gaseous TeCl(NEtMe), name: chloro(ethylmethylamido)tellurium by binary-encounter-Bethe (BEB) theory on G0W0 levels//ωB97X-D3(BJ) (remark: not checked against measurements) → electron-impact ionization rate constant (Maxwellian EEDF, Te = 2 eV) 9.4e-16 m³/s, electron-impact ionization rate constant (Maxwellian EEDF, Te = 3 eV) 6.1e-15 m³/s, electron-impact ionization rate constant (Maxwellian EEDF, Te = 5 eV) 3.4e-14 m³/s, electron-impact ionization rate constant (Maxwellian EEDF, Te = 10 eV) 1.6e-13 m³/s
gaseous Pt(CO)2(thf), name: dicarbonyl(tetrahydrofuran)platinum by binary-encounter-Bethe (BEB) theory on G0W0 levels//ωB97X-D3(BJ) (remark: not checked against measurements) → electron-impact ionization rate constant (Maxwellian EEDF, Te = 2 eV) 9.5e-16 m³/s, electron-impact ionization rate constant (Maxwellian EEDF, Te = 3 eV) 6.4e-15 m³/s, electron-impact ionization rate constant (Maxwellian EEDF, Te = 5 eV) 3.7e-14 m³/s, electron-impact ionization rate constant (Maxwellian EEDF, Te = 10 eV) 1.8e-13 m³/s
gaseous Ca(allyl)2, name: bis(allyl)calcium by binary-encounter-Bethe (BEB) theory on G0W0 levels//ωB97X-D3(BJ) (remark: not checked against measurements) → electron-impact ionization rate constant (Maxwellian EEDF, Te = 2 eV) 1.6e-15 m³/s, electron-impact ionization rate constant (Maxwellian EEDF, Te = 3 eV) 8.4e-15 m³/s, electron-impact ionization rate constant (Maxwellian EEDF, Te = 5 eV) 4e-14 m³/s, electron-impact ionization rate constant (Maxwellian EEDF, Te = 10 eV) 1.7e-13 m³/s
gaseous ZnMe(nPr), name: methyl(propyl)zinc by binary-encounter-Bethe (BEB) theory on G0W0 levels//ωB97X-D3(BJ) (remark: not checked against measurements) → electron-impact ionization rate constant (Maxwellian EEDF, Te = 2 eV) 3.9e-16 m³/s, electron-impact ionization rate constant (Maxwellian EEDF, Te = 3 eV) 3.1e-15 m³/s, electron-impact ionization rate constant (Maxwellian EEDF, Te = 5 eV) 2e-14 m³/s, electron-impact ionization rate constant (Maxwellian EEDF, Te = 10 eV) 1.1e-13 m³/s
gaseous ZnMe(vinyl), name: methyl(vinyl)zinc by binary-encounter-Bethe (BEB) theory on G0W0 levels//ωB97X-D3(BJ) (remark: not checked against measurements) → electron-impact ionization rate constant (Maxwellian EEDF, Te = 2 eV) 3.3e-16 m³/s, electron-impact ionization rate constant (Maxwellian EEDF, Te = 3 eV) 2.6e-15 m³/s, electron-impact ionization rate constant (Maxwellian EEDF, Te = 5 eV) 1.6e-14 m³/s, electron-impact ionization rate constant (Maxwellian EEDF, Te = 10 eV) 8.1e-14 m³/s
gaseous HfO(OH), name: hydroxooxohafnium by binary-encounter-Bethe (BEB) theory on G0W0 levels//ωB97X-D3(BJ) (remark: not checked against measurements) → electron-impact ionization rate constant (Maxwellian EEDF, Te = 2 eV) 6.4e-16 m³/s, electron-impact ionization rate constant (Maxwellian EEDF, Te = 3 eV) 3.6e-15 m³/s, electron-impact ionization rate constant (Maxwellian EEDF, Te = 5 eV) 1.8e-14 m³/s, electron-impact ionization rate constant (Maxwellian EEDF, Te = 10 eV) 7.3e-14 m³/s
gaseous ZnCl2(py), name: dichloro(pyridine)zinc by binary-encounter-Bethe (BEB) theory on Hartree-Fock orbitals with an ωB97M-V threshold (remark: not checked against measurements) → electron-impact ionization rate constant (Maxwellian EEDF, Te = 2 eV) 4.6e-16 m³/s, electron-impact ionization rate constant (Maxwellian EEDF, Te = 3 eV) 3.9e-15 m³/s
gaseous SnMe2Cl2, name: dichlorodimethyltin by binary-encounter-Bethe (BEB) theory on G0W0 levels//ωB97X-D3(BJ) (remark: not checked against measurements) → electron-impact ionization rate constant (Maxwellian EEDF, Te = 2 eV) 3.3e-16 m³/s, electron-impact ionization rate constant (Maxwellian EEDF, Te = 3 eV) 3.2e-15 m³/s, electron-impact ionization rate constant (Maxwellian EEDF, Te = 5 eV) 2.3e-14 m³/s, electron-impact ionization rate constant (Maxwellian EEDF, Te = 10 eV) 1.2e-13 m³/s